Relaxed structures from a DFT study of Zn on Y's site in Y2O3 (Ia-3); on the Y site with 6 O at a mean 2.28 Å

They can include metastable forms, forms that only their symmetry keeps from distorting, and reference structures, such as a clean host or a free molecule. Many lattices were held, and may come from another functional. Learned potentials proposed many of the starting structures, and made any amorphous part.

A supercell with the defect (96 O, 63 Y and 1 Zn atoms, charge +2, net moment 1 μB), relaxed in HSE06:
160
Lattice="0 -10.6089 -10.6089 -10.6089 10.6089 0 10.6089 0 -10.6089" pbc="T T T"
O 6.82 -6.702 -20.168
O 9.623 -9.233 -19.86
O 1.358 -0.986 -19.841
Y 7.612 -5.301 -18.562
Y -2.341 0.042 -18.465
Y 5.31 -2.664 -18.218
Y 0.02 2.656 -18.195
O 9.229 -6.366 -17.414
O 3.924 -4.26 -17.402
O 1.384 1.027 -17.416
O 6.349 -6.792 -17.294
O 1.05 -3.789 -17.311
O -1.048 -1.479 -17.321
O 6.791 -3.929 -16.966
O 3.804 -1.38 -16.975
O -1.481 1.394 -16.947
Y 7.945 -7.608 -15.909
Y 5.3 -5.309 -15.918
Y 2.657 -2.997 -15.911
Y -2.656 -2.309 -15.906
Y 0.015 -0.004 -15.895
Y 2.661 2.3 -15.905
Y 0 5.278 -15.928
O 3.817 -6.685 -14.869
O 9.096 -3.952 -14.899
O -1.495 -3.919 -14.869
O 1.495 -1.38 -14.865
O -3.825 1.375 -14.873
O 6.319 -1.513 -14.561
O 4.252 -3.818 -14.538
O -4.26 -1.495 -14.528
O 1.052 1.491 -14.534
O -1.05 3.803 -14.532
O 3.908 -9.559 -14.399
O 6.681 -6.357 -14.428
O 1.375 -4.264 -14.434
O -1.377 -1.045 -14.432
O 3.935 1.041 -14.426
Y 5.307 -7.953 -13.606
Y 0.004 -2.653 -13.604
Y -2.309 -5.297 -13.266
Y 3.001 -5.3 -13.273
Y 7.535 -0.076 -13.34
Y -2.995 0.004 -13.262
Y 2.311 0.004 -13.253
Y -2.314 5.266 -13.277
Y 0.043 -7.856 -12.951
Y -5.297 -2.656 -12.918
Y 5.266 -2.667 -12.924
Y 0.007 2.651 -12.907
O 1.395 -6.338 -12.09
O -3.919 -4.26 -12.104
O 6.657 -4.29 -12.123
O -6.712 -1.049 -12.089
O 3.939 -1.031 -12.089
O -1.378 1.052 -12.098
O 1.383 4.276 -12.085
O 4.243 -6.805 -11.989
O -1.045 -3.823 -11.986
O 1.052 -1.489 -11.987
O -4.255 1.495 -11.989
O 6.465 1.492 -11.995
O 4.271 3.793 -11.991
O -1.061 6.793 -12.013
O -1.479 -6.713 -11.658
O 3.804 -3.923 -11.66
O -3.823 -1.377 -11.654
O 6.793 -1.404 -11.67
O 1.493 1.386 -11.652
O 1.377 -9.252 -11.595
O -1.48 3.939 -11.641
Y -2.731 7.535 -10.685
Y 2.656 -7.586 -10.589
Y -0.004 -5.286 -10.594
Y 5.278 -5.319 -10.609
Y -2.653 -2.995 -10.606
Y -7.856 -2.341 -10.566
Y 2.651 -2.298 -10.603
Y -5.286 0.015 -10.613
Y 0.002 0.001 -10.608
Y 5.315 -0.008 -10.592
Y -2.643 2.31 -10.605
Y 2.656 2.999 -10.607
Y 0.017 5.315 -10.617
Y 7.971 2.311 -10.545
Zn -10.164 0.445 -10.165
O 1.491 -3.925 -9.558
O -1.488 -1.378 -9.557
O -6.806 1.384 -9.582
O 3.835 1.379 -9.568
O -3.816 3.935 -9.568
O 1.509 6.707 -9.548
O -1.652 9.152 -9.467
O 1.027 -6.807 -9.226
O -4.264 -3.825 -9.234
O -6.338 -1.481 -9.215
O 4.276 -1.477 -9.226
O -1.042 1.492 -9.224
O 1.041 3.835 -9.23
O -4.286 6.782 -9.243
O -1.38 -4.256 -9.115
O 1.386 -1.042 -9.117
O -3.925 1.051 -9.118
O 6.707 1.061 -9.1
O -6.702 4.254 -9.122
O 3.934 4.258 -9.12
O -1.386 6.465 -9.117
Y 0.004 -2.644 -8.299
Y -5.295 2.661 -8.309
Y 5.296 2.656 -8.291
Y 0.064 7.971 -8.298
Y -7.587 0.02 -7.953
Y -2.298 0.006 -7.959
Y 2.999 0.002 -7.953
Y -3.008 5.319 -7.956
Y 2.318 5.296 -7.953
Y 2.3 -5.296 -7.948
Y 0.002 2.656 -7.611
Y -5.315 7.955 -7.604
O -3.922 -1.05 -6.806
O 1.379 1.041 -6.775
O -1.382 4.271 -6.817
O -6.694 6.351 -6.786
O -3.94 9.573 -6.772
O 1.041 -3.817 -6.674
O -1.032 -1.48 -6.67
O -6.354 1.487 -6.703
O 4.259 1.49 -6.676
O -4.258 3.823 -6.694
O -9.122 3.907 -6.355
O 1.49 3.933 -6.351
O -3.822 6.69 -6.356
O 3.793 -1.382 -6.338
O -1.476 1.384 -6.334
Y -2.667 -2.314 -5.343
Y -5.319 0 -5.331
Y -0.008 0.017 -5.295
Y 2.656 2.318 -5.314
Y -2.653 3.005 -5.315
Y -5.305 5.304 -5.305
Y -0.008 5.325 -5.323
Y -7.956 7.601 -5.29
Y -5.322 10.6 -5.285
O -3.826 1.366 -4.286
O -6.786 3.915 -4.259
O 1.492 -1.386 -4.145
O 1.061 1.509 -3.903
O -1.036 3.837 -3.941
O -6.355 6.787 -3.919
O -1.404 -1.061 -3.817
O -3.918 4.253 -3.822
O -9.243 6.323 -3.827
Y -0.076 -2.73 -3.074
Y -5.289 2.653 -3.008
Y -7.604 5.294 -2.654
Y 2.311 0.064 -2.639
O -1.454 1.14 -1.651
O -9.467 8.96 -1.457
O -6.772 6.669 -1.036
Y -5.284 5.287 -0.009
